r²SCAN+U run on MnNi8O9 [P-31m] finished: density = 6.61 g/cm³, energy above competing phases = 6 meV/atom
r²SCAN+rVV10 run on TcMgO4F [C2/c] finished: density = 3.44 g/cm³, energy above competing phases = 41 meV/atom, cohesive energy = 5.18 eV/atom
r²SCAN+rVV10 run on anti-bixbyite Cd3N2, treated as non-magnetic finished: density = 7.71 g/cm³, cohesive energy = 2.33 eV/atom, states at Fermi level = 0.02 per eV per atom [expt.: Cd3N2 (Ia-3): density = 7.67 g/cm³]
rev-vdW-DF2 run on Ba4InO [Cmcm] finished: density = 5.17 g/cm³, energy above competing phases = 58 meV/atom, states at Fermi level = 0.44 per eV per atom
r²SCAN+rVV10 run on Ga2Au2HfBa [P-6m2] finished: density = 10.45 g/cm³, energy above competing phases = 0 meV/atom, cohesive energy = 4.42 eV/atom, states at Fermi level = 0.53 per eV per atom
r2SCAN meta-GGA run on V2Ca2O7 [P-1] finished: density = 3.38 g/cm³, energy above competing phases = -46 meV/atom, cohesive energy = 6.05 eV/atom
r2SCAN meta-GGA run on OsNi30Si9 [Cm] finished: density = 8.67 g/cm³, energy above competing phases = 38 meV/atom, cohesive energy = 5.10 eV/atom, states at Fermi level = 0.62 per eV per atom
r2SCAN meta-GGA run on FeBaO4 [Pnma] finished: density = 4.69 g/cm³, energy above competing phases = -12 meV/atom, cohesive energy = 4.91 eV/atom